- Cs2MgBrCl3 in Immm: GGA-PBEsol effective mass of electrons 0.38 m_e
- Cu2ZnSiS4 in Pmn21, #31: HSE calculated largest gap near EF 2.672 eV, calculated energy gap between occupied and unoccupied states 2.672 eV; vs measured: band gap = 2.97 eV (wurtz-stannite, 300 K, indirect)
- intermetallic BaLaPd2Ga2 (11-20) in P-3m1, #164, 6.8 Å thick: MACE-MPA-0 (machine-learned potential) surface energy γ 0.75 J/m2
- molybdenum bromide (MoBr4) in C2/m, #12, neutral bromine vacancy (site 2 of 3), periodic cell with 30 atoms: r2SCAN+rVV10 average displacement of first-nearest-neighbor atoms away from the defect site 0.225 Å, maximum displacement of a host atom from its unrelaxed position 0.261 Å